Task: estimate the DFT-HSE06 result for a neutral missing O atom in orthorhombic zirconium tin oxide (ZrSnO$_{4}$) (#65) (under oxygen-rich conditions).
Answer: energy of formation 4.67 eV